Within DD-PBE0 on HSE06 geometries, N on O's site next to N on O's site in bixbyite In2O3 (space group Ia-3) (charge +3, spin 1/2, about C1 symmetry) is found to have a sum of In atomic spin populations of 0.07 electrons, a sum of N atomic spin populations of 0.84 electrons and a sum of O atomic spin populations of 0.09 electrons.